Crystal	Space group	System	Functional	Remark	Result
MoN (molybdenum mononitride)	P6₃/mmc, hexagonal	V(N)⁰ defect, nitrogen-rich, 32 atoms/cell	r²SCAN	-	formation enthalpy 1.57 eV
MoSi2-type Hf2Cu	I4/mmm	neutral Hf vacancy, under -1% of biaxial strain in the (001) plane, 27-atom cell, Cu-rich	GGA-PBEsol	-	formation enthalpy 3.05 eV
IrPt₄	I4/m, tetragonal	-	DFT-LDA	-	DOS near E_F (about ±0.2 eV) 1.644 states/eV per atom
K	-	(001) film, about 8 Å thick, with Cs for the outermost K	rSCAN	doubtful	DOS near E_F (about ±0.2 eV) 1.109 states/eV per atom